{"compound": "wurtzite gallium nitride", "system": "V_Ga–Be_Ga pair, charge -1, spin 3/2, about C1 symmetry, nucleus: Ga with 4 N at 1.92 to 1.95 Å, 5.23 Å from the atom with the most spin", "method": "HSE", "remark": "the isotropic part lacks core polarization", "gallium-69 contact hyperfine constant [MHz]": -33.7, "anisotropic part (A∥ − a_iso)/2 of the ⁶⁹Ga hyperfine interaction [MHz]": 0.28}